DFT results

The (11-20) surface of 2H-LiNbS2 (P63/mmc) (5.0 Å film) was studied in DFT-LDA (remark: doubtful: it includes the strain energy of another functional's geometry), where its surface energy equals 1.74 J/m².